Simulation summary

sillimanite (Al2SiO5) in Pnma, +3% biaxial strain in the (100) plane, other dimensions held | rigid-ion Morse (force field) | E(ε) − E(0) 24.41 meV atom⁻¹ | average of the two in-plane principal stresses (tension taken as positive) 12.18 GPa
BaCd2P2 in #164, under biaxial strain of -0.8% in the (0001) plane | PET-OMat-S (machine-learned potential) | E(ε) − E(0) 1.136 meV atom⁻¹ | average of the two in-plane principal stresses (tension taken as positive) -0.882 GPa
In2Ga2As3Sb in #8, -4.5% biaxial strain in (001), no Poisson relaxation | PBEsol | E(ε) − E(0) 49.93 meV atom⁻¹ | average of the two in-plane principal stresses (tension taken as positive) -7.222 GPa
AlBN2 in #156, under biaxial strain of -1.2% in the (0001) plane | WC | E(ε) − E(0) 4.313 meV atom⁻¹ | average of the two in-plane principal stresses (tension taken as positive) -7.020 GPa
Cd8S3Te5 in #156, +1% strain applied along the [0001] axis | Stillinger-Weber (force field) | E(ε) − E(0) 0.695 meV atom⁻¹ | uniaxial stress σ (positive in tension) 0.734 GPa
wurtzite SiGe in P63mc, +3% biaxial strain in the (0001) plane, other dimensions held | GFN1-xTB (tight binding) | E(ε) − E(0) 21.47 meV atom⁻¹ | average of the two in-plane principal stresses (tension taken as positive) 4.501 GPa
Cd4SSeTe2 in #6, under biaxial strain of +2.4% in the (001) plane | PET-OMAD-S (machine-learned potential) | E(ε) − E(0) 6.948 meV atom⁻¹ | average of the two in-plane principal stresses (tension taken as positive) 1.531 GPa
Fe2PtNi5 in Pmmm, -3% biaxial strain in the (001) plane, other dimensions held | PET-OMat-S (machine-learned potential) | E(ε) − E(0) 20.61 meV atom⁻¹ | average of the two in-plane principal stresses (tension taken as positive) -10.55 GPa
rock-salt titanium nitride, -0.5% strain applied along the [001] axis | MEAM (force field) | E(ε) − E(0) 0.427 meV atom⁻¹ | uniaxial stress σ (positive in tension) -2.871 GPa
Nb4AsP3 in #8, under biaxial strain of -0.8% in the (100) plane | PET-MAD-S 1.6 (machine-learned potential) | E(ε) − E(0) 1.858 meV atom⁻¹ | average of the two in-plane principal stresses (tension taken as positive) -2.365 GPa
romarchite (tin monoxide), under biaxial strain of -1.2% in the (001) plane | rev-vdW-DF2 | E(ε) − E(0) 3.004 meV atom⁻¹ | average of the two in-plane principal stresses (tension taken as positive) -2.056 GPa
CoAg2Cu in #160, -2% strain applied along the [0001] axis | PET-OMat-S (machine-learned potential) | E(ε) − E(0) 2.642 meV atom⁻¹ | uniaxial stress σ (positive in tension) -2.881 GPa
Ge2Si in #12, under biaxial strain of +1% in the (001) plane | PBEsol | E(ε) − E(0) 2.116 meV atom⁻¹ | average of the two in-plane principal stresses (tension taken as positive) 1.544 GPa
trigonal tellurium, [1-100] axis strained by +2.25%, remaining dimensions unchanged | PBEsol | E(ε) − E(0) 2.372 meV atom⁻¹ | uniaxial stress σ (positive in tension) 1.036 GPa
K4ZnP2 in #166, under biaxial strain of +0.5% in the (0001) plane | PBEsol | E(ε) − E(0) 0.212 meV atom⁻¹ | average of the two in-plane principal stresses (tension taken as positive) 0.202 GPa
tetragonal zinc phosphide, +2% biaxial strain in (001), no Poisson relaxation | PBEsol | E(ε) − E(0) 6.524 meV atom⁻¹ | average of the two in-plane principal stresses (tension taken as positive) 3.164 GPa
WMo3S8 in #44, -1% strain applied along the [001] axis | r2SCAN+D3(BJ) | E(ε) − E(0) 1.280 meV atom⁻¹ | uniaxial stress σ (positive in tension) -2.247 GPa
cubic strontium stannate in #221, -2% strain applied along the [001] axis | rev-vdW-DF2 | E(ε) − E(0) 4.439 meV atom⁻¹ | uniaxial stress σ (positive in tension) -5.208 GPa
Ca2OsH6 in #225, under biaxial strain of +2% in the (110) plane | r2SCAN | E(ε) − E(0) 3.120 meV atom⁻¹ | average of the two in-plane principal stresses (tension taken as positive) 2.552 GPa
NbVN2 in #174, under biaxial strain of +3% in the (0001) plane | PET-OMat-S (machine-learned potential) | E(ε) − E(0) 36.72 meV atom⁻¹ | average of the two in-plane principal stresses (tension taken as positive) 18.86 GPa
CuI in P3m1, +1% biaxial strain in the (0001) plane | MACE-MPA-0+D3(BJ) (machine-learned potential) | E(ε) − E(0) 1.167 meV atom⁻¹ | average of the two in-plane principal stresses (tension taken as positive) 0.715 GPa
Ga2TeSe, free-standing 2D crystal, uniaxial ε = +4.5% along the shortest lattice translation | r2SCAN | E(ε) − E(0) 12.53 meV atom⁻¹ | uniaxial stress (tension positive) 2.648 N/m
PtCuAsS2 in #36, +1.2% strain applied along the [010] axis | r2SCAN | E(ε) − E(0) 1.036 meV atom⁻¹ | uniaxial stress σ (positive in tension) 1.526 GPa
1T-SnSe2 in P-3m1, +2% uniaxial strain along [1-100], other dimensions held | rev-vdW-DF2 | E(ε) − E(0) 3.093 meV atom⁻¹ | uniaxial stress σ (positive in tension) 1.804 GPa